Computed values

DFT (PBEsol) run on tetragonal Nb2MnSi2 (P4/mbm, no. 127), (100) slab, 9.5-Å-thick slab (remark: not the ground state; doubtful) finished: net moment = 0.36 μB/atom